[DFT-r2SCAN] Σ11 (332) symmetrical tilt grain boundary with a [1-10] tilt axis in body-centered cubic molybdenum: r_void,max (void center to nearest nucleus) = 2.00 Å
[DFT-r2SCAN] hcp Zr (11-22)[1-100] symmetric tilt grain boundary (remark: r2SCAN puts another bulk phase lower; a lower structure may exist; the boundary is a wide layer): r_void,max (void center to nearest nucleus) = 2.27 Å
[DFT-r2SCAN] the Σ17 (410)[001] symmetric tilt grain boundary in rock-salt TiN: r_void,max (void center to nearest nucleus) = 2.78 Å
[DFT-r2SCAN] Σ21 (4-21)[11-2] symmetric tilt grain boundary in diamond-cubic C: r_void,max (void center to nearest nucleus) = 1.82 Å
[DFT-r2SCAN] Σ3(33-1)/(1 1 13)[1-10] asymmetric tilt GB in diamond cubic Si: r_void,max (void center to nearest nucleus) = 2.60 Å
[DFT-r2SCAN] the Rh-rich antiphase boundary on (1 0 0) with displacement vector 1/2[1 -1 1] in CsCl-type RhAl: circumradius of the largest empty Delaunay sphere through the nuclei = 1.77 Å
[DFT-r2SCAN] Σ21[-111](541) symmetrical tilt grain boundary in face-centered cubic copper: r_void,max (void center to nearest nucleus) = 1.99 Å
[DFT-r2SCAN] Σ51 (551)[1-10] symmetric tilt grain boundary in CsCl-type RuAl (remark: may depend on the cell's size): r_void,max (void center to nearest nucleus) = 2.20 Å